hydroxylated (111)-oriented slab of bixbyite In2O3 with 3.4 bridged OH groups per nm², surface In atom (bonded to 5 O; 1.5 Å below the adsorbate-free surface's top heavy atom) beside the adsorbed product of the step O-H* + GaMe3 → O-GaMe2* + CH4, adsorbate coverage of 0.56 per nm² by HSE06 ΔSCF on r²SCAN+rVV10 geometries (remark: its lab check passed, but had no case like this; the product may have lower forms) -> E_B(In 3d5/2) − E_B(substrate In 3d5/2) 0.55 eV